Computed values

## ordered GaP<sub>0.375</sub>As<sub>0.625</sub> (Cm)
DFT-r2SCAN results
lattice parameter a: 25.89 Å
cell length b: 3.950 Å
unit cell dimension c: 6.841 Å

## Co<sub>3</sub>Mo<sub>4</sub> (P6/mmm)
DFT-HSE06 results
computed VBM–CBM gap: 0.0 eV

## RhSn4 (I41/acd), (110) surface, 4.4 Å film
DFT-r2SCAN results
surface formation energy: 0.7 J m⁻²

## AlB<sub>2</sub>BiO<sub>6</sub> (C2)
DFT-PBEsol results
Debye temperature derived from elastic moduli: 282.1 K

## Ca<sub>3</sub>GaIn<sub>2</sub>Mg<sub>3</sub>, slab model of the (10-10) surface, ~14 Å thick, indexed on the ordered crystal's axes, outermost Ca replaced by Sr
DFT-PBEsol results
vacuum work function: 2.9 eV

## MnTe<sub>2</sub>(0 0 1) (Pa-3), 6.3 Å thick film
BLYP results
average DOS within approximately ±0.2 eV of the Fermi level: 0.469 states/eV per atom
spin polarization near the Fermi level: -27.58 %
maximum site-projected spin moment: 3.407 Bohr magnetons

## Ga<sub>3</sub>GeSr<sub>2</sub>Zn<sub>4</sub> (C222)
DFT-r2SCAN results
average DOS within approximately ±0.4 eV of the Fermi level: 0.337 states/eV per atom

## Ir<sub>2</sub>ZnZr (Fm-3m)
DFT-HSE06 results
remark: doubtful: it includes the strain energy of another functional's geometry
formation energy from the elements: -0.8 eV per atom

## HfPtSe<sub>2</sub>Te<sub>2</sub>, two-dimensional structure
DFT-HSE06 results
remark: doubtful
ionization energy: 5.3 eV

## Ba<sub>2</sub>BiLuO<sub>6</sub> (C2/m), neutral O vacancy (V<sub>O</sub>) (4-fold site), supercell of 30 atoms
DFT-r2SCAN results
average outward relaxation of the first-neighbor shell around the defect: 0.001 Å
greatest distance moved by any host atom: 0.503 Å

## Ga<sub>2</sub>Ru<sub>3</sub>V<sub>3</sub>(11-20) (R3m), 10.5 Å thick film
vdW-DF3-opt2 results
remark: doubtful: it includes the strain energy of another functional's geometry
surface formation energy: 2.5 J m⁻²

## SrRhGe3 (I4mm), (100) surface, 4.4 Å film
DFT-PBEsol results
computed VBM–CBM gap: 0.0 eV

## C<sub>4</sub>N<sub>3</sub>OZr<sub>8</sub> (R-3m), neutral N vacancy (V<sub>N</sub>), 32-atom supercell, elemental reference states
PET-OMAD-S (machine-learned potential) results
formation energy E<sub>f</sub>: 3.5 eV

## Co<sub>2</sub>Ge<sub>2</sub>Y (Cmme), Pd replacing Co (Pd<sub>Co</sub>) (5-fold site), substituted fraction x = 1/12
DFT-HSE06 results
average DOS within approximately ±0.4 eV of the Fermi level: 0.434 states/eV per atom

## Ni<sub>2</sub>Si<sub>3</sub>Zr (C2/m), Zn replacing Si (Zn<sub>Si</sub>) (5-fold site), substituted fraction x = 1/24
TASK results
average DOS within approximately ±0.4 eV of the Fermi level: 0.362 states/eV per atom

## HfMn<sub>4</sub>V (F-43m), Zr replacing Hf (Zr<sub>Hf</sub>), substituted fraction x = 1/4
DFT-r2SCAN results
remark: doubtful
energy of substitution: 0.1 eV

## Ir<sub>2</sub>Mo<sub>5</sub>Ti (P-4m2), neutral Ir vacancy (V<sub>Ir</sub>), 32-atom supercell, elemental reference states
SCAN+rVV10 results
remark: doubtful: it includes the strain energy of another functional's geometry
formation energy E<sub>f</sub>: 4.7 eV

## ScTe<sub>4</sub> (P4/mcc)
DFT-PBEsol results
bulk modulus B: 29 GPa

## β-NaFeO2-type MgN<sub>2</sub>Sn(1 0 0), 11.8 Å thick film
DFT-HSE06 results
surface formation energy: 1.8 J m⁻²

## In<sub>2</sub>MgRu (Cmcm)
DFT-r2SCAN results
average DOS within approximately ±0.4 eV of the Fermi level: 0.383 states/eV per atom

## Ba<sub>2</sub>O<sub>6</sub>SnTi (Fm-3m), K replacing Ba (K<sub>Ba</sub>), substituted fraction x = 1/8
DFT-r2SCAN results
lattice parameter a: 8.115 Å
average of the 12 shortest interatomic distances from the doping site: 2.892 Å
relative change in volume per atom: -0.332 %

## ordered CaIrGa<sub>0.5</sub>Al<sub>0.5</sub>(0 0 1) (C2/c), 8.3 Å thick film
DFT-PBEsol results
average DOS within approximately ±0.2 eV of the Fermi level: 0.538 states/eV per atom

## AuRu<sub>4</sub>Sc<sub>5</sub>(1 0 1) (P4/mmm), 9.4 Å thick film
DFT (LDA) results
vacuum work function: 3.7 eV

## WTlO4 (Cmmm)
DFT-PBEsol results
average DOS within approximately ±0.4 eV of the Fermi level: 0.297 states/eV per atom